{"formula": "barium magnesium fluoride BaMgF2", "sg": "R-3m", "xc": "DFT-LDA", "calculated energy gap [eV]": 0.00}
{"formula": "Hg2Cs2Br2I3Cl", "sg": "Pm", "xc": "r2SCAN meta-GGA", "formation energy per atom [eV atom⁻¹]": -1.21}
{"formula": "indium gallium aluminum phosphide InGaAl3P5", "sg": "Imm2", "xc": "rMS-RPBEl", "remark": "doubtful", "effective mass of electrons [mₑ]": 0.35}
{"formula": "Al2In3P2As3", "sg": "R3m", "case": "+1% biaxial strain parallel to (0001)", "xc": "GFN1-xTB (tight binding)", "energy relative to the unstrained structure [meV per atom]": 1.484, "mean in-plane normal stress in the tension-positive convention [GPa]": 0.967}
{"formula": "aluminum telluride AlTe", "sg": "R-3m", "case": "+0.75% biaxial strain parallel to (0001)", "xc": "rev-vdW-DF2", "cell volume per atom [A^3/atom]": 31.8}
{"formula": "ordered CaGa0.5Al0.5", "sg": "R3m", "xc": "HSE06+D3(BJ)", "remark": "doubtful: differences from other cells or methods may come from unequal k-meshes, smearings or other settings; without LO-TO splitting", "ω_max(Γ) [1/cm]": 363}
{"formula": "H2Ba2SOI2", "sg": "Cm", "xc": "HSE06 hybrid DFT", "calculated energy gap [eV]": 4.33}
{"formula": "tantalum titanium vanadium silicide Ta2TiVSi4", "sg": "Pmm2", "xc": "HSE06 hybrid DFT", "calculated energy gap [eV]": 0.00}